We ran PBEsol+DMFT on Pt3Fe4 (I4/mmm, #139) and found that its max. long-lived d moment (PM state) is 2.528 μ_B and its maximum short-time (τ = 0) d-shell moment is 2.777 μ_B. When Al3VC2P2 (P-3m1) is calculated with PBEsol+DMFT, the max. long-lived d moment (PM state) is 0.291 μ_B, the maximum short-time (τ = 0) d-shell moment is 1.808 μ_B and the quasiparticle mass renormalization is 1.184. When NiCu3Co4 (Immm, #71) is calculated with PBEsol+DMFT, the max. long-lived d moment (PM state) is 1.310 μ_B, the maximum short-time (τ = 0) d-shell moment is 1.740 μ_B and the quasiparticle mass renormalization is 3.738. We ran PBEsol+DMFT on TaW4MoP6 (P3m1) and found that its max. long-lived d moment (PM state) is 0.160 μ_B, its maximum short-time (τ = 0) d-shell moment is 1.778 μ_B and its quasiparticle mass renormalization is 1.028. When BiGaIr2Nb2 (I-42d, #122) is calculated with PBEsol+DMFT, the max. long-lived d moment (PM state) is 0.045 μ_B and the maximum short-time (τ = 0) d-shell moment is 1.699 μ_B. We ran PBEsol+DMFT on Al5CoPt4 (P4/mmm, #123) (shear strain of +4.5% between the [001] and [100] directions) and found that its max. long-lived d moment (PM state) is 0.395 μ_B, its maximum short-time (τ = 0) d-shell moment is 1.348 μ_B and its quasiparticle mass renormalization is 1.300. We ran PBEsol+DMFT on Pb2Pd3O5 (Cmmm) (at 15 GPa) and found that its max. long-lived d moment (PM state) is 0.081 μ_B, its maximum short-time (τ = 0) d-shell moment is 0.875 μ_B and its quasiparticle mass renormalization is 1.147. We ran PBEsol+DMFT on TiFeNi2 (I4/mmm) and found that its max. long-lived d moment (PM state) is 1.599 μ_B, its maximum short-time (τ = 0) d-shell moment is 2.209 μ_B and its quasiparticle mass renormalization is 2.942.